Simulation summary

According to r²SCAN0, CO2 [Pbcn, #60] has a calculated band gap of 9.47 eV.

At the CAM-B3LYP level, CdInAlSe4 (cadmium indium aluminum selenide) [I-4, #82] shows a calculated band gap of 4.83 eV.

At the DFT-r2SCAN level, CS2Sc4Se [Cccm, #66] shows a calculated band gap of 0.00 eV.

According to DFT-HSE06, Ta2Co intermetallic [I4/mcm, #140] (+3% uniaxial strain along [110]) has a calculated band gap of 0.00 eV. Experimentally, unstrained Ta2Co (C16, I4/mcm) has a band gap of 0 eV (a metal, no gap).

At the DFT-PBEsol level, RbNa2Cu3P2 (rubidium sodium copper phosphide) [R-3m, #166] shows a calculated band gap of 0.48 eV.

At the TASK level, Ga2NP3Sb2 [P3m1, #156] (on the lattice of Ga2Al2NP3) shows a calculated band gap of 0.00 eV.

At the DFT-r2SCAN level, Mo3Co3Ag2 intermetallic [Pmm2, #25] shows a calculated band gap of 0.00 eV.

According to HSE12s, O4SiTi [Cmmm, #65] (on the lattice of GeSiO4) has a calculated band gap of 3.10 eV.

At the DFT-HSE06 level, Ti2Cu3Ni intermetallic [Cmmm, #65] (on the lattice of Ti2Cu3Al) shows a calculated band gap of 0.00 eV.

According to DFT-r2SCAN, Ba2TaPt4Si3 (barium tantalum platinum silicide) [P-4m2, #115] has a calculated band gap of 0.00 eV.

At the DFT-HSE06 level, CdZrF6 (cadmium zirconium fluoride) [P-31c, #163] shows a calculated band gap of 8.04 eV.

According to DFT-PBEsol, ScRuZn5 [P4/mmm] (-2.4% biaxial strain in the (001) plane) has a calculated band gap of 0.00 eV.